According to r²SCAN+rVV10, cubic CdSe (110) grown on cubic Y$_3$Al$_5$O$_{12}$ (110) has a smallest cross-interface atomic separation of 2.15 Å.
According to HSE06 with r²SCAN's spin-orbit shift, a vertical MoSTe/PtSe$_2$ heterostructure of monolayers has a computed E$_g$(PtSe$_2$) of 1.74 eV and a computed E$_g$(MoSTe) of 1.49 eV.
At the r²SCAN+rVV10 level, I4/mcm W2B(001) on P63/mmc NiSb(10-11) shows a work of separation W$_{sep}$ of 3.97 J m-2, a smallest cross-interface atomic separation of 2.37 Å and a Φ(W$_2$B) − Φ(NiSb) of 0.609 eV.
According to r²SCAN+rVV10, cubic NiAl (110) grown on tetragonal CrO$_2$ (110) has a work of separation W$_{sep}$ of 3.43 J m-2, a smallest cross-interface atomic separation of 1.89 Å and a Φ(NiAl) − Φ(CrO$_2$) of -1.13 eV.
According to r²SCAN, the tetragonal iron trigallide(112) surface in P4$_2$/mnm (spin polarisation off) has a surface energy per unit area of 1.57 J m-2.
According to r²SCAN, La4Ni2InB6 in R-3m has a volume of 15.9 Å³/atom.
According to HSE06 + spin-orbit coupling, the interface of In$_{0.1875}$Al$_{0.8125}$As$_{0.75}$P$_{0.25}$ with Al$_{0.0625}$Ga$_{0.9375}$As$_{0.4375}$P$_{0.5625}$, (001) orientation, at the in-plane lattice constant of GaAs has a conduction band step from In$_{0.1875}$Al$_{0.8125}$As$_{0.75}$P$_{0.25}$ to Al$_{0.0625}$Ga$_{0.9375}$As$_{0.4375}$P$_{0.5625}$ of 0.104 eV, a valence band step from Al$_{0.0625}$Ga$_{0.9375}$As$_{0.4375}$P$_{0.5625}$ to In$_{0.1875}$Al$_{0.8125}$As$_{0.75}$P$_{0.25}$ of -0.328 eV, a computed E$_g$(In$_{0.1875}$Al$_{0.8125}$As$_{0.75}$P$_{0.25}$) of 1.95 eV and a computed E$_g$(Al$_{0.0625}$Ga$_{0.9375}$As$_{0.4375}$P$_{0.5625}$) of 1.73 eV.
According to r²SCAN+rVV10, monoclinic Sc$_3$SiTe$_2$ in C2/m has a net magnetic moment μ of 0.00 Bohr magnetons per atom.
At the r²SCAN+rVV10 with HSE06 band edges level, a film of SnSe (100) (Pnma) on cubic GeTe (110) shows a valence band step from GeTe to SnSe of -0.247 eV and a conduction band step from GeTe to SnSe of 0.454 eV.
According to r²SCAN+rVV10, face-centered cubic Au (100) grown on orthorhombic KO (111), coincidence cell 3 has a smallest cross-interface atomic separation of 3.09 Å and an interface dipole of 3.10 eV.
At the r²SCAN+rVV10 with HSE06 band edges level, a film of cubic MgS (100) on SiO$_2$ (001) (I-42d), coincidence cell 2 shows a valence band step from SiO$_2$ to MgS of 3.04 eV and a conduction band step from SiO$_2$ to MgS of -0.957 eV.
According to r²SCAN+rVV10, cubic SrHg (111) grown on trigonal Hf$_2$N$_2$S (0001) (remark: this method failed a lab check: work of separation) has a work of separation W$_{sep}$ of 1.01 J m-2.
At the r²SCAN+rVV10 level, Bi (0001) on WO$_3$ (001) (remark: this method failed a lab check: a work of adhesion's change between two substrates) shows a work of separation W$_{sep}$ of 0.470 J m-2, an effective work of adhesion min(W$_{sep}$, 2γ_metal) of 0.471 J m-2 and an equilibrium contact angle of 59.1 degrees.
At the r²SCAN+rVV10 level, trigonal MgO$_2$H$_2$ (0001) grown on hexagonal ZnO (0001)A, coincidence cell 2 shows a work of separation W$_{sep}$ of 0.799 J m-2, a smallest cross-interface atomic separation of 1.88 Å and an interface dipole of -2.03 eV.
According to r²SCAN+rVV10, Na(110) on YAlO3(100) (orthorhombic perovskite structure) (remark: this method failed a lab check: a work of adhesion's change between two substrates) has a work of separation W$_{sep}$ of 0.710 J m-2, an effective work of adhesion min(W$_{sep}$, 2γ_metal) of 0.526 J m-2 and an equilibrium contact angle of 0 degrees.
According to r²SCAN+rVV10, a vertical HfSSe/WSe$_2$ heterostructure of monolayers has an interlayer binding energy per unit area of 15.6 meV Å⁻², an interlayer distance of 3.50 Å and an interface dipole of 0.0693 eV.
According to r²SCAN+rVV10 with HSE06 band edges, SnS on HgI2 (remark: this method failed a lab check: barrier for holes) has a valence band step from SnS to HgI$_2$ of -1.30 eV.
At the r²SCAN+rVV10 level, L12 VRh$_3$ (111) grown on rhombohedral MnTiO$_3$ (0001) shows a smallest cross-interface atomic separation of 1.96 Å and an interface dipole of 2.40 eV.
At the r²SCAN+rVV10 with HSE06 band edges level, a film of rhombohedral BiI$_3$ (0001) on hexagonal MoTe$_2$ (0001) shows a valence band step from MoTe$_2$ to BiI$_3$ of -1.52 eV and a conduction band step from MoTe$_2$ to BiI$_3$ of -0.728 eV.
According to r²SCAN+rVV10, apatite Ca$_5$P$_3$O$_{12}$F (11-20) grown on cubic Si (111) has a smallest cross-interface atomic separation of 1.74 Å.
According to r²SCAN+rVV10, cubic Si (110) grown on zircon-type HfSiO$_4$ (110), coincidence cell 2 has a work of separation W$_{sep}$ of 0.949 J m-2, a smallest cross-interface atomic separation of 1.77 Å and an interface dipole of 1.29 eV.
At the r²SCAN+rVV10 level, a vertical LaOBr/ZrSe$_2$ heterostructure of monolayers shows an interlayer binding energy per unit area of 11.2 meV Å⁻², an interlayer distance of 3.46 Å and an interface dipole of -0.0831 eV.
At the r²SCAN+rVV10 level, L12 VRh$_3$ (100) grown on cubic Ni$_3$Ge (100) shows a work of separation W$_{sep}$ of 5.12 J m-2, a smallest cross-interface atomic separation of 2.32 Å and a Φ(VRh$_3$) − Φ(Ni$_3$Ge) of -0.204 eV.
According to r²SCAN+rVV10 with HSE06 band edges, tetragonal MoO$_2$ (100) on top of orthorhombic Y$_3$TaO$_7$ (110) (remark: this method failed a lab check: a barrier's change between two metals on one substrate) has a barrier height Φ$_{Bn}$ of 1.68 eV and a barrier height Φ$_{Bp}$ of 3.38 eV.